Calculated properties

Calculations on the Cu Σ9(114) GB with interstitial C (site 2) and substitutional S (small-volume site) with PET-MAD (a learned potential) yield a segregation energy per defect of 0.13 eV, a boundary energy of 0.838 J/m² and an excess volume of 0.942 Å.
Calculations on interface sample 1 of amorphous Ti0.62(Si,Ge)0.38 on Si0.5Ge0.5 with the Si atom at site 4 in layer 1 (2 Ti and 3 Ge neighbours) replaced by P with PET-MAD (a learned potential, unrelaxed) yield a segregation energy from the bulk of -0.649 eV.